Calculated properties

Li3ScF6 (space group P-3c1) by DFT-r2SCAN → mean Li Bader volume 2.9 Å^3, mean Sc Bader volume 8.1 Å^3, mean F Bader volume 14.4 Å^3
C24H22N8O8Zn (space group P-1) by r²SCAN+rVV10 → energy above the hull (EAH) 301 meV per atom, atomization energy per atom 4.96 eV/atom, theoretical density 1.74 g cm⁻³